{"formula": "Sc4MgHfOs4", "sg": "P4/m", "case": "gap: HSE06, wavelength: 365, period: 100, width: 30, height: 150", "xc": "PBEsol, with independent particles", "refractive index n of the film at 365 nm": 3.34, "k (film, λ = 365 nm)": 3.02}
{"formula": "CaBi4Nb2O11Te", "sg": "Pmc21", "xc": "r²SCANh", "calculated band gap [eV]": 1.11}